Compound	Case	Method	Remark	Result
cleavage of the Si–Si bond in the Si cluster model SiF3-SiH(SiH3)2 by aqueous OH⁻	3 further explicit waters, etchant at 1 mol/L, associative path	r²SCAN-D4/SMD//B3LYP-D4	this method missed its lab check	Gibbs energy of the first intermediate relative to the separated reactants (adduct, 25 °C) -72.7 kJ/mol; Gibbs energy of the second transition state relative to the separated reactants (Si-Si breaks, 25 °C) -23.2 kJ/mol; Gibbs energy of the second intermediate relative to the separated reactants (with the bond broken and a new group on the center, 25 °C) -44.1 kJ/mol; Gibbs energy of the third intermediate relative to the separated reactants (with the bond broken and a new group on the center, 25 °C) -32.3 kJ/mol; Gibbs energy of the product complex relative to the separated reactants (25 °C) -163.1 kJ/mol
the aqueous cleavage of the Si-C bond of SiF3-CH2Cl (a cluster model of a low-k film, as made or after a plasma) by water	3 further explicit waters, in pure water, associative path	ωB97M-V/C-PCM//B3LYP-D4	this method missed its lab check	Gibbs energy of the first intermediate relative to the separated reactants (adduct, 25 °C) 17.9 kJ/mol; Gibbs energy of the second intermediate relative to the separated reactants (adduct, 25 °C) 26.2 kJ/mol; Gibbs energy of the third transition state relative to the separated reactants (Si-C breaks and H transfer, 25 °C) 140.3 kJ/mol; Gibbs energy of the product complex relative to the separated reactants (25 °C) -83.9 kJ/mol
H3PO4-promoted Si–N hydrolysis of the silicon nitride model cluster Si(NH2)F2-NH2 in water	3 further explicit waters, etchant at 1 mol/L, associative path	ωB97M-V/C-PCM//B3LYP-D4	this method missed its lab check	Gibbs energy of the first intermediate relative to the separated reactants (adduct, 25 °C) -27.7 kJ/mol
the aqueous cleavage of the Sn-O bond of Sn(OH)3-OSn(OH)3 (a cluster model of SnO2) by HF2⁻	no further explicit waters, etchant at 1 mol/L, a path on which the metal first binds the new group	PBE0-D3(BJ)/SMD//B3LYP-D4	this method missed its lab check; includes the metal's uptake of water; the metal may hold too few waters; with so few waters the separated reactants lie too high, so the etchant seems too reactive; forms with a further bridge, which can be much lower, were left out	Gibbs energy of the first intermediate relative to the separated reactants (with the bond whole and a new group other than water on the metal, 25 °C) -52.8 kJ/mol; Gibbs energy of the second transition state relative to the separated reactants (Sn-F forms, 25 °C) -16.7 kJ/mol; Gibbs energy of the second intermediate relative to the separated reactants (with the bond whole and a new group other than water on the metal, 25 °C) -78.1 kJ/mol; Gibbs energy of the third transition state relative to the separated reactants (H transfer, 25 °C) -33.5 kJ/mol
oxidation of the Si–Sn bond in the SiGeSn cluster model SiH3-SnH3 by HO2⁻ in water	3 further explicit waters, etchant at 1 mol/L, multistep oxidation	r²SCAN-D4/SMD//B3LYP-D4	this method missed its lab check	Gibbs energy of the first intermediate relative to the separated reactants (adduct, 25 °C) 14.5 kJ/mol; Gibbs energy of the second intermediate relative to the separated reactants (with the bond broken and a new group on the center, 25 °C) -8.8 kJ/mol; Gibbs energy of the third transition state relative to the separated reactants (Sn-O forms and O-O breaks, 25 °C) 0.4 kJ/mol
breaking of the Ga-As bond in a cluster model of GaAs, Ga(OH)2(H2O)-AsH2, on reaction with HF2⁻ in the aqueous phase	3 further explicit waters, etchant at 1 mol/L, a path on which the metal first binds the new group	LC-ωPBE-D3(BJ)/SMD//B3LYP-D4	this method missed its lab check; includes the metal's uptake of water; the metal may hold too few waters	Gibbs energy of the first intermediate relative to the separated reactants (with the bond whole and a new group other than water on the metal, 25 °C) -16.0 kJ/mol; Gibbs energy of the second intermediate relative to the separated reactants (with the bond whole and a new group other than water on the metal, 25 °C) 13.1 kJ/mol
breaking of the Si-O bond in a cluster model of SiO2, SiF3-OSi(OH)F2, on reaction with HF2⁻ in the aqueous phase	3 further explicit waters, etchant at 1 mol/L, associative path	ωB97M-V/SMD//B3LYP-D4	this method missed its lab check	Gibbs energy of the first intermediate relative to the separated reactants (adduct, 25 °C) -48.0 kJ/mol
breaking of the Si-O bond of Si(OH)2F-OH with H3PO4 as the aqueous etchant	3 further explicit waters, etchant at 1 mol/L, associative path	LC-ωPBE-D3(BJ)/SMD//B3LYP-D4	this method missed its lab check	Gibbs energy of the first intermediate relative to the separated reactants (adduct, 25 °C) 21.0 kJ/mol
aqueous cleavage of the Si-Si bond of SiF3-SiH2PH2 (a cluster model of phosphorus-doped silicon) by HF2⁻	3 further explicit waters, etchant at 1 mol/L, associative path	ωB97M-V/SMD//B3LYP-D4	this method missed its lab check	Gibbs energy of the first intermediate relative to the separated reactants (adduct, 25 °C) -17.5 kJ/mol; Gibbs energy of the second transition state relative to the separated reactants (Si-F forms and H transfer, 25 °C) 3.0 kJ/mol; Gibbs energy of the second intermediate relative to the separated reactants (adduct, 25 °C) -8.3 kJ/mol; Gibbs energy of the third transition state relative to the separated reactants (Si-Si breaks, 25 °C) 37.3 kJ/mol; Gibbs energy of the third intermediate relative to the separated reactants (with the bond broken and a new group on the center, 25 °C) 20.9 kJ/mol; Gibbs energy of the product complex relative to the separated reactants (25 °C) -155.5 kJ/mol
cleavage of the In–P bond by HBr in water for the In(OH)2(H2O)-PH2 cluster model of InP	3 further explicit waters, etchant at 1 mol/L, its parts already together, a path on which the metal first binds the new group	ωB97M-V/C-PCM//B3LYP-D4	this method missed its lab check; includes the metal's uptake of water; the metal may hold too few waters	Gibbs energy of the first intermediate relative to the separated reactants (with the bond whole and a new group other than water on the metal, 25 °C) -93.3 kJ/mol; Gibbs energy of the second transition state relative to the separated reactants (3 H transfers, 25 °C) 9.7 kJ/mol; Gibbs energy of the second intermediate relative to the separated reactants (with the bond whole and a new group other than water on the metal, 25 °C) -51.9 kJ/mol
aqueous oxidation of the Si-Si bond of Si(AsH2)(SiH3)(OH)-SiH3 (a cluster model of silicon with arsenic) by H2O2	3 further explicit waters, etchant at 1 mol/L, multistep oxidation	ωB97M-V/SMD//B3LYP-D4	this method missed its lab check	Gibbs energy of the first intermediate relative to the separated reactants (adduct, 25 °C) 81.7 kJ/mol; Gibbs energy of the second intermediate relative to the separated reactants (adduct, 25 °C) 74.5 kJ/mol; Gibbs energy of the third transition state relative to the separated reactants (Si-O forms, Si-Si breaks, O-O breaks and 3 H transfers, 25 °C) 93.0 kJ/mol